Relaxed structures from a DFT study of interstitial As at the perfect 60° dislocation in Si (Fd-3m)

They can include metastable forms and reference structures, such as a clean host or a free molecule. Learned potentials proposed many of the starting structures, and made any amorphous part.

The defect in the dipole's cell (AsSi576, charge -1), relaxed in r2SCAN:
577
Lattice="18.2425 -18.9558 -1.0481 21.6862 18.9558 0.6063 0 0 15.3992" pbc="T T T"
Si 29.75 -0.418 -0.307
Si 23.9 -0.423 -0.159
Si 17.627 -2.761 -0.06
Si 26.058 0.416 -0.07
Si 19.824 -16.199 0.007
Si 22.105 -15.411 0.021
Si 15.476 -3.598 0.006
Si 22.105 -3.565 -0.026
Si 24.317 -2.769 0.001
Si 15.53 -15.372 0.061
Si 15.663 -13.038 0.131
Si 22.264 -13.047 0.071
Si 24.532 -12.297 0.113
Si 17.862 -12.224 0.086
Si 17.896 -9.873 0.105
Si 24.566 -9.914 0.112
Si 20.104 -9.078 0.082
Si 13.494 -6.835 0.142
Si 20.047 -6.718 0.053
Si 26.789 -6.737 0.137
Si 15.637 -5.95 0.085
Si 22.257 -5.93 0.054
Si 11.293 -3.186 0.141
Si 13.535 -9.153 0.171
Si 26.813 -9.136 0.176
Si 29.032 -5.935 0.237
Si 29.036 -3.562 0.201
Si 11.335 -9.891 0.335
Si 31.301 -2.452 0.307
Si 10.893 -0.936 0.328
Si 9.12 -6.152 0.473
Si 38.804 -0.414 0.512
Si 6.906 -6.799 0.589
Si 9.138 -3.865 0.582
Si 32.521 -0.255 0.565
Si 34.694 0.515 0.582
Si 4.981 -2.748 0.75
Si 35.014 2.827 0.729
Si 30.816 3.816 0.922
Si 33.026 6.757 0.877
Si 5.434 -0.414 0.966
Si 7.709 0.305 1.036
Si 1.149 0.417 0.969
Si 30.811 6.105 0.995
Si 8.4 2.614 1.132
Si 28.595 9.848 1.118
Si 28.723 2.956 1.257
Si 10.841 3.282 1.34
Si 10.837 5.734 1.297
Si 26.465 6.748 1.255
Si 13.077 9.051 1.318
Si 26.407 9.083 1.26
Si 24.29 13.069 1.336
Si 24.465 3.558 1.421
Si 17.67 5.918 1.423
Si 24.303 5.916 1.351
Si 13.089 6.628 1.357
Si 19.881 6.717 1.413
Si 19.825 9.082 1.389
Si 15.324 9.879 1.373
Si 22.037 9.885 1.354
Si 22.08 12.245 1.384
Si 15.351 12.279 1.379
Si 17.628 13.045 1.412
Si 24.446 15.421 1.412
Si 15.622 2.724 1.49
Si 22.312 2.735 1.52
Si 17.828 3.551 1.502
Si 17.794 15.416 1.464
Si 20.089 16.206 1.471
Si 29.231 0.721 1.628
Si 13.976 -0.46 1.671
Si 20.549 -0.416 1.722
Si 16.115 0.387 1.659
Si 22.732 0.392 1.729
Si 18.769 -15.39 1.947
Si 18.753 -3.567 1.883
Si 14.373 -2.81 1.925
Si 20.937 -2.765 1.874
Si 27.208 -0.346 1.913
Si 16.539 -16.219 1.968
Si 18.934 -13.032 2.002
Si 21.169 -12.24 1.999
Si 21.213 -9.874 2.009
Si 16.8 -9.087 2.037
Si 23.448 -9.095 2.028
Si 16.736 -6.737 2.013
Si 23.403 -6.716 1.996
Si 18.92 -5.926 1.97
Si 25.635 -5.918 2.038
Si 12.361 -3.91 2.045
Si 25.521 -3.535 1.97
Si 27.761 -2.69 2.027
Si 14.598 -12.239 2.069
Si 14.617 -9.908 2.095
Si 27.961 -9.95 2.12
Si 12.43 -6.192 2.12
Si 30.211 -6.692 2.168
Si 32.46 -5.844 2.236
Si 32.533 -3.424 2.203
Si 10.232 -9.168 2.297
Si 34.923 -2.713 2.323
Si 10.223 -6.868 2.36
Si 31.429 0.72 2.443
Si 5.858 -5.97 2.536
Si 8.12 -2.956 2.542
Si 35.594 -0.419 2.478
Si 37.829 0.395 2.478
Si 5.932 -3.642 2.639
Si 34.021 3.656 2.689
Si 10.847 -0.901 2.773
Si 31.828 2.981 2.799
Si 34.081 5.975 2.78
Si 2.191 -0.393 2.896
Si 4.479 0.403 2.935
Si 8.568 -0.674 2.955
Si 4.953 2.738 2.994
Si 29.716 6.82 2.959
Si 29.693 9.123 3.021
Si 7.298 3.455 3.061
Si 7.414 5.843 3.096
Si 27.676 3.656 3.246
Si 27.562 5.994 3.175
Si 9.702 6.58 3.202
Si 11.954 9.857 3.241
Si 25.314 9.909 3.179
Si 25.34 12.243 3.233
Si 12.149 2.62 3.32
Si 14.281 5.874 3.303
Si 21.004 5.919 3.338
Si 16.511 6.7 3.334
Si 23.19 6.727 3.271
Si 16.467 9.082 3.301
Si 23.131 9.083 3.264
Si 18.704 9.875 3.312
Si 18.748 12.245 3.326
Si 20.99 13.046 3.315
Si 18.989 2.75 3.447
Si 25.566 2.778 3.368
Si 14.394 3.491 3.379
Si 21.172 3.558 3.421
Si 21.168 15.406 3.38
Si 23.417 16.229 3.362
Si 12.691 0.302 3.501
Si 17.222 -0.423 3.626
Si 19.384 0.403 3.614
Si 23.888 -0.408 3.705
Si 26.042 0.465 3.727
Si 22.093 -3.563 3.826
Si 17.632 -2.765 3.797
Si 19.831 -16.193 3.863
Si 15.497 -15.42 3.91
Si 22.11 -15.396 3.873
Si 22.272 -13.031 3.923
Si 17.848 -12.246 3.938
Si 20.097 -9.086 3.933
Si 20.041 -6.722 3.902
Si 15.638 -5.952 3.942
Si 22.251 -5.93 3.906
Si 15.486 -3.599 3.852
Si 11.218 -3.001 3.855
Si 24.303 -2.755 3.853
Si 15.642 -13.068 3.976
Si 24.544 -12.273 3.962
Si 17.887 -9.887 3.957
Si 24.587 -9.882 3.962
Si 26.842 -9.089 4.024
Si 13.509 -6.866 4.049
Si 26.831 -6.666 3.984
Si 29.084 -5.785 4.048
Si 29.082 -3.335 4
Si 13.544 -9.174 4.053
Si 11.338 -9.893 4.194
Si 31.518 -2.64 4.198
Si 9.13 -6.099 4.312
Si 32.217 -0.333 4.332
Si 6.915 -6.757 4.433
Si 9.131 -3.801 4.407
Si 38.84 -0.426 4.387
Si 34.511 0.41 4.376
Si 5.007 -2.751 4.613
Si 34.965 2.746 4.579
Si 33.024 6.758 4.736
Si 1.157 0.42 4.828
Si 30.826 3.808 4.774
Si 5.535 -0.427 4.856
Si 30.809 6.101 4.853
Si 7.88 0.284 4.973
Si 8.434 2.619 4.994
Si 28.595 9.89 4.966
Si 26.431 6.835 5.062
Si 26.393 9.152 5.086
Si 28.731 2.976 5.23
Si 10.858 3.289 5.202
Si 10.846 5.737 5.155
Si 24.288 5.954 5.194
Si 13.099 6.622 5.217
Si 13.087 9.041 5.179
Si 19.823 9.084 5.234
Si 15.332 9.878 5.217
Si 22.033 9.898 5.19
Si 15.363 12.279 5.209
Si 22.079 12.256 5.225
Si 24.296 13.066 5.18
Si 15.609 2.725 5.336
Si 17.819 3.547 5.349
Si 24.44 3.6 5.261
Si 17.665 5.917 5.27
Si 19.877 6.716 5.258
Si 17.64 13.037 5.254
Si 17.792 15.408 5.287
Si 24.461 15.421 5.266
Si 20.091 16.196 5.315
Si 22.295 2.757 5.358
Si 13.848 -0.502 5.498
Si 16.016 0.378 5.498
Si 20.524 -0.413 5.559
Si 27.261 -0.324 5.635
Si 22.677 0.41 5.555
Si 18.753 -3.572 5.738
Si 20.931 -2.76 5.726
Si 16.527 -16.227 5.822
Si 18.765 -15.398 5.801
Si 23.41 -6.707 5.844
Si 18.923 -5.929 5.823
Si 12.29 -3.735 5.81
Si 25.533 -3.511 5.807
Si 14.378 -2.809 5.765
Si 18.93 -13.038 5.856
Si 14.599 -12.269 5.924
Si 21.168 -12.24 5.852
Si 21.214 -9.872 5.861
Si 16.799 -9.092 5.889
Si 23.452 -9.087 5.879
Si 16.741 -6.739 5.864
Si 12.383 -6.059 5.937
Si 25.644 -5.895 5.886
Si 27.781 -2.646 5.864
Si 14.628 -9.945 5.955
Si 27.971 -9.924 5.968
Si 30.222 -6.62 6.001
Si 10.236 -9.138 6.139
Si 32.509 -5.872 6.099
Si 32.634 -3.485 6.131
Si 10.216 -6.837 6.201
Si 34.982 -2.751 6.196
Si 35.517 -0.422 6.297
Si 37.789 0.389 6.311
Si 31.4 0.66 6.263
Si 29.108 0.897 6.338
Si 5.874 -5.956 6.396
Si 8.182 -2.951 6.417
Si 5.976 -3.627 6.506
Si 34.015 3.631 6.538
Si 31.827 2.948 6.637
Si 34.078 5.957 6.628
Si 2.182 -0.399 6.737
Si 4.447 0.413 6.75
Si 4.956 2.745 6.838
Si 29.706 6.861 6.796
Si 8.773 -0.728 6.913
Si 7.302 3.475 6.902
Si 7.419 5.862 6.941
Si 29.696 9.159 6.863
Si 27.575 3.891 7.029
Si 27.5 6.176 6.997
Si 25.312 9.931 7.033
Si 9.708 6.599 7.05
Si 23.17 6.777 7.102
Si 23.121 9.121 7.107
Si 11.959 9.9 7.079
Si 25.348 12.262 7.087
Si 12.156 2.589 7.182
Si 25.552 2.812 7.174
Si 14.397 3.479 7.237
Si 14.285 5.862 7.16
Si 21 5.929 7.188
Si 16.513 6.697 7.187
Si 16.469 9.081 7.152
Si 18.708 9.871 7.163
Si 18.75 12.242 7.177
Si 20.994 13.035 7.169
Si 21.161 15.395 7.23
Si 23.407 16.22 7.206
Si 18.983 2.756 7.295
Si 21.163 3.565 7.268
Si 12.758 0.277 7.428
Si 25.934 0.451 7.383
Si 17.223 -0.415 7.453
Si 23.809 -0.4 7.506
Si 19.396 0.41 7.462
Si 17.625 -2.758 7.644
Si 19.831 -16.2 7.716
Si 22.114 -15.404 7.726
Si 15.476 -3.594 7.709
Si 22.101 -3.557 7.671
Si 24.308 -2.736 7.693
Si 15.49 -15.429 7.769
Si 15.637 -13.078 7.835
Si 22.276 -13.034 7.774
Si 24.548 -12.272 7.814
Si 17.843 -12.247 7.79
Si 17.887 -9.888 7.808
Si 24.592 -9.877 7.813
Si 20.097 -9.084 7.784
Si 13.496 -6.829 7.843
Si 20.044 -6.721 7.754
Si 26.837 -6.649 7.832
Si 15.637 -5.947 7.787
Si 22.254 -5.923 7.754
Si 11.296 -3.178 7.843
Si 13.537 -9.146 7.871
Si 26.847 -9.077 7.874
Si 29.088 -5.756 7.9
Si 29.086 -3.296 7.856
Si 11.338 -9.876 8.035
Si 10.895 -0.93 8.031
Si 31.531 -2.629 8.052
Si 9.123 -6.138 8.176
Si 38.811 -0.422 8.236
Si 32.23 -0.324 8.188
Si 34.511 0.4 8.238
Si 6.907 -6.777 8.294
Si 9.14 -3.854 8.284
Si 34.958 2.735 8.43
Si 4.98 -2.751 8.451
Si 30.796 3.852 8.579
Si 33.025 6.775 8.572
Si 5.441 -0.417 8.669
Si 7.714 0.305 8.737
Si 1.159 0.41 8.684
Si 30.808 6.137 8.681
Si 29.037 0.928 8.779
Si 8.404 2.615 8.833
Si 28.592 9.875 8.825
Si 28.627 3.183 8.938
Si 26.406 6.878 8.941
Si 10.845 3.285 9.042
Si 24.396 3.682 9.031
Si 10.842 5.738 8.998
Si 24.26 6.012 9.018
Si 13.084 9.057 9.02
Si 26.379 9.18 8.956
Si 24.292 13.061 9.038
Si 17.672 5.924 9.126
Si 13.095 6.631 9.06
Si 19.883 6.723 9.115
Si 19.824 9.088 9.091
Si 15.337 9.868 9.077
Si 22.038 9.889 9.058
Si 22.078 12.248 9.087
Si 15.378 12.263 9.084
Si 17.653 13.029 9.116
Si 24.444 15.414 9.114
Si 15.627 2.724 9.194
Si 22.293 2.762 9.205
Si 17.831 3.556 9.207
Si 17.819 15.397 9.173
Si 20.108 16.194 9.178
Si 27.137 -0.28 9.278
Si 13.981 -0.456 9.379
Si 20.566 -0.396 9.433
Si 16.121 0.389 9.37
Si 22.753 0.424 9.448
Si 18.759 -15.396 9.649
Si 18.76 -3.56 9.584
Si 25.541 -3.491 9.65
Si 14.376 -2.806 9.629
Si 20.946 -2.748 9.575
Si 16.521 -16.231 9.677
Si 18.93 -13.036 9.703
Si 21.168 -12.236 9.698
Si 21.218 -9.868 9.708
Si 16.79 -9.094 9.737
Si 23.455 -9.079 9.727
Si 16.735 -6.741 9.712
Si 23.417 -6.697 9.69
Si 18.92 -5.922 9.67
Si 25.649 -5.881 9.733
Si 12.364 -3.904 9.747
Si 27.764 -2.581 9.707
Si 14.571 -12.261 9.766
Si 14.606 -9.925 9.793
Si 27.971 -9.927 9.815
Si 30.218 -6.622 9.849
Si 12.433 -6.184 9.82
Si 10.238 -9.151 9.996
Si 32.502 -5.865 9.957
Si 32.616 -3.475 9.997
Si 31.135 0.694 9.989
Si 10.228 -6.854 10.062
Si 34.967 -2.746 10.057
Si 5.856 -5.967 10.246
Si 8.119 -2.954 10.245
Si 35.489 -0.417 10.171
Si 37.766 0.388 10.17
Si 5.931 -3.64 10.345
Si 31.752 2.915 10.431
Si 33.956 3.609 10.366
Si 10.847 -0.9 10.476
Si 34.05 5.939 10.466
Si 2.201 -0.401 10.604
Si 4.487 0.402 10.638
Si 8.569 -0.673 10.658
Si 4.96 2.739 10.695
Si 29.723 6.848 10.652
Si 29.702 9.146 10.722
Si 7.304 3.46 10.76
Si 7.422 5.852 10.794
Si 27.52 6.18 10.847
Si 25.49 2.968 10.939
Si 27.58 3.897 10.887
Si 9.709 6.593 10.899
Si 11.957 9.899 10.926
Si 25.308 9.923 10.912
Si 12.152 2.621 11.022
Si 14.286 5.874 11.005
Si 21.004 5.925 11.046
Si 16.515 6.703 11.043
Si 23.187 6.738 10.989
Si 16.469 9.087 11.016
Si 23.127 9.091 10.977
Si 18.709 9.873 11.023
Si 18.751 12.244 11.045
Si 25.336 12.252 10.952
Si 20.996 13.038 11.029
Si 26.066 0.721 11.077
Si 14.399 3.492 11.082
Si 21.179 3.565 11.128
Si 21.169 15.398 11.099
Si 23.421 16.219 11.071
Si 12.691 0.303 11.204
Si 18.997 2.753 11.153
Si 17.239 -0.422 11.335
Si 19.407 0.407 11.33
Si 24 -0.344 11.422
Si 22.128 -3.527 11.52
Si 17.635 -2.767 11.499
Si 19.83 -16.194 11.559
Si 15.463 -15.423 11.608
Si 22.109 -15.396 11.569
Si 22.273 -13.031 11.619
Si 17.841 -12.244 11.635
Si 20.101 -9.076 11.63
Si 20.054 -6.707 11.598
Si 15.631 -5.962 11.641
Si 22.268 -5.905 11.6
Si 15.487 -3.605 11.553
Si 11.217 -3.001 11.557
Si 24.353 -2.712 11.554
Si 15.63 -13.07 11.671
Si 24.545 -12.272 11.658
Si 17.889 -9.883 11.653
Si 24.588 -9.88 11.658
Si 13.525 -9.198 11.75
Si 26.843 -9.086 11.72
Si 13.501 -6.883 11.746
Si 26.83 -6.662 11.677
Si 29.075 -5.767 11.742
Si 29.066 -3.312 11.699
Si 11.315 -9.934 11.886
Si 31.479 -2.616 11.906
Si 9.13 -6.1 12.015
Si 32.024 -0.273 11.981
Si 6.916 -6.762 12.139
Si 9.131 -3.801 12.109
Si 38.813 -0.421 12.074
Si 34.383 0.424 12.061
As 28.234 0.654 12.101
Si 5.007 -2.751 12.318
Si 34.918 2.744 12.268
Si 30.737 3.677 12.427
Si 32.98 6.704 12.424
Si 1.141 0.421 12.517
Si 30.763 6.002 12.53
Si 5.539 -0.428 12.559
Si 7.882 0.284 12.675
Si 8.436 2.62 12.693
Si 28.568 2.92 12.735
Si 28.598 9.884 12.674
Si 26.44 6.83 12.818
Si 26.396 9.148 12.821
Si 10.858 3.292 12.899
Si 10.846 5.741 12.851
Si 24.3 5.94 12.908
Si 13.096 6.631 12.908
Si 13.081 9.054 12.869
Si 19.826 9.08 12.946
Si 15.327 9.885 12.934
Si 22.039 9.884 12.913
Si 22.082 12.245 12.943
Si 24.297 13.061 12.901
Si 15.614 2.723 13.039
Si 24.461 3.582 12.97
Si 17.669 5.914 12.978
Si 19.882 6.713 12.97
Si 15.355 12.288 12.954
Si 17.635 13.041 12.974
Si 17.788 15.412 13.043
Si 24.463 15.416 12.979
Si 20.086 16.199 13.033
Si 22.311 2.759 13.068
Si 17.828 3.545 13.057
Si 13.848 -0.506 13.196
Si 16.016 0.375 13.197
Si 20.589 -0.406 13.267
Si 22.763 0.422 13.282
Si 18.767 -3.566 13.435
Si 20.951 -2.756 13.425
Si 16.523 -16.216 13.511
Si 18.76 -15.393 13.491
Si 18.929 -13.034 13.549
Si 21.165 -12.242 13.546
Si 23.401 -6.723 13.539
Si 18.93 -5.925 13.519
Si 12.287 -3.745 13.508
Si 25.52 -3.552 13.507
Si 14.374 -2.816 13.463
Si 14.59 -12.27 13.619
Si 21.21 -9.876 13.555
Si 16.798 -9.09 13.585
Si 23.445 -9.101 13.575
Si 16.745 -6.737 13.561
Si 12.378 -6.072 13.635
Si 25.631 -5.931 13.584
Si 27.792 -2.85 13.65
Si 14.625 -9.946 13.65
Si 27.963 -9.935 13.665
Si 30.198 -6.641 13.701
Si 10.23 -9.165 13.836
Si 32.46 -5.821 13.821
Si 10.212 -6.858 13.898
Si 32.545 -3.405 13.882
Si 34.921 -2.704 13.921
Si 27.718 -0.551 14.006
Si 35.486 -0.384 13.974
Si 37.764 0.405 13.988
Si 5.875 -5.961 14.099
Si 8.181 -2.953 14.118
Si 31.485 0.663 14.081
Si 5.976 -3.631 14.208
Si 33.972 3.626 14.232
Si 31.765 2.948 14.344
Si 34.066 5.947 14.32
Si 2.172 -0.394 14.427
Si 4.44 0.414 14.444
Si 4.954 2.744 14.535
Si 29.716 6.803 14.491
Si 8.77 -0.731 14.615
Si 7.299 3.472 14.599
Si 7.415 5.856 14.638
Si 29.694 9.112 14.558
Si 27.639 3.683 14.743
Si 27.549 6.013 14.695
Si 9.703 6.593 14.746
Si 23.199 6.73 14.838
Si 23.136 9.085 14.825
Si 11.951 9.89 14.771
Si 25.323 9.907 14.767
Si 25.354 12.245 14.805
Si 12.152 2.588 14.879
Si 25.569 2.736 14.906
Si 14.393 3.48 14.933
Si 14.279 5.865 14.855
Si 21.012 5.919 14.897
Si 16.509 6.695 14.889
Si 16.465 9.079 14.859
Si 18.703 9.871 14.869
Si 18.745 12.241 14.889
Si 20.988 13.037 14.875
Si 21.161 15.397 14.939
Si 23.404 16.227 14.909
Si 18.999 2.75 15
Si 21.184 3.557 14.983
Si 17.229 -0.419 15.144
Si 12.753 0.274 15.123
Si 19.407 0.402 15.15
